DFT results

At the r²SCAN+rVV10 level, pyridine adsorbed on fluorinated monoclinic HfO2(-111), with 18.3 F per nm² (0.76 intact molecules per nm²) (remark: the surface is metastable, as it has a lower form; a bond of the surface opens) shows a shortest N_ads–Hf_surf bond distance of 2.40 Å and a largest change in C–N bond distance upon adsorption of 0.011 Å.